DFT results

Formula, Symmetry, Case, Method, Remark, Result
face-centered cubic Pd(110) surface, -, 5.6 Å film, PBE+SOC, -, N(E) within ~0.2 eV of EF 2.425 states/eV per atom
tetragonal ordered PbSe0.5Te0.5(110) surface, "P4mm, no. 99", 12.7 Å film, DFT (r2SCAN), -, average nearest-neighbor distance ⟨dNN⟩ 2.924 Å; extent of the slab's atomic coordinates along the surface normal 9.894 Å; minimum atomic pair distance r_min 2.829 Å
orthorhombic TiSiO4(010) surface, "Cmmm, no. 65", 6.3 Å film, vdW-DF-cx, -, surface energy σ 1.2 J m-2
monoclinic ordered Mg0.75Cd0.25F2, "P2/m, no. 10", "neutral Mg vacancy defect (site 2 of 2), 24-atom cell", DFT-PBE, -, total spin moment ms of the cell 1.996 μB; largest on-site spin moment 0.371 μB
SnGe2N4, I-42d, -, DFT-PBEsol, doubtful, static dielectric constant ε0 17
orthorhombic ordered Ba0.2Sr0.8O(010) surface, "Immm, no. 71", 5.2 Å film, rigid-ion Morse (force field), -, surface energy σ 0.6 J m-2
K5Te3, P-1, "P substituting for Te (10-fold site), 1 in 12", DFT-PBE, -, a-axis lattice constant 6.587 Å; lattice parameter b 10.33 Å; c lattice constant 10.21 Å; average of the 10 shortest interatomic distances from the doping site 3.781 Å; volume change per atom -0.629 %
orthorhombic TaWN2(100) surface, "Pmn2_1, no. 31", 4.6 Å film, DFT (r2SCAN), -, N(E) within ~0.2 eV of EF 0.312 states/eV per atom
NaLiI6O16, P-4, -, DFT-PBE, -, calculated VBM–CBM gap 3.1 eV
hexagonal ordered Mo0.5W0.5N(11-20) surface, "P-6m2, no. 187", 7.1 Å film, DFT-PBEsol, -, surface energy σ 2.2 J m-2
SiGe, P3m1, -, DFT (r2SCAN), -, a-axis lattice constant 3.906 Å; c lattice constant 6.450 Å
triclinic ordered Li2Si0.5Ge1.5O5, "P1, no. 1", -, rigid-ion Morse (force field), -, "energy of mixing ΔE_mix (reference states: Li2Si2O5 and Li2Ge2O5, both in space group Ccc2) 2.981 meV/atom"